Calculated properties

Task: estimate the r2SCAN result for Ru2Sc3Li in P4/mmm.
Answer: D(E_F) 0.48 per eV per atom

Task: estimate the r2SCAN result for Pd9NbZr2 in P4/mmm.
Answer: D(E_F) 0.49 per eV per atom

Q: What does r2SCAN give for YPtAl5 in P4/mmm?
A: The D(E_F) is 0.30 per eV per atom.

Q: What does r2SCAN+U give for V4Cu3O12 in Im-3?
A: The D(E_F) is 0.21 per eV per atom.